1. Ba6Ni5O15 (space group R32), at 9 GPa: r2SCAN average volume per atom 13.0 Å³/atom
2. Y2Co4In3 intermetallic (space group P-3m1): r2SCAN ΔH_f -0.14 eV atom⁻¹
3. niobium selenide NbSe (space group P63/mmc): HSE06 average volume per atom 17.3 Å³/atom
4. strontium vanadium fluoride SrVF6 (space group R-3m), spin-paired calculation: r2SCAN (remark: doubtful: it includes the strain energy of another functional's geometry) relative energy vs. FM start 653.4 meV per V atom
5. MgTiPt6 intermetallic (space group P4/mmm): rMS-RPBEl (remark: doubtful: it includes the strain energy of another functional's geometry) ΔH_f -0.82 eV atom⁻¹
6. CaBi2TiO6 (space group R3): r2SCAN (remark: doubtful) m_h* (harmonic average over directions) 2.589 mₑ
7. zinc copper aluminum selenide ZnCu2Al2Se6 (space group P1): PBEsol density of states N(E) averaged over approximately E_F ± 0.4 eV 0.450 states/eV per atom
8. Li3Dy intermetallic (space group Fm-3m): PBEsol average volume per atom 24.3 Å³/atom
9. KClF6 (space group R-3m): SCAN calculated smallest direct gap 3.644 eV
10. Rh2Ni7 (space group Fmmm): HSE06 (remark: doubtful: the cell isn't fully relaxed) magnetization M 0.96 μ_B/atom
11. strontium palladium germanide SrPd3Ge (space group Imma): PET-OMat-S (machine-learned potential) (remark: without LO-TO splitting) highest optical phonon frequency at Γ 272 cm⁻¹
12. ordered Zn0.5Cd0.5S2 (space group P21/c): PBEsol compression modulus 75 GPa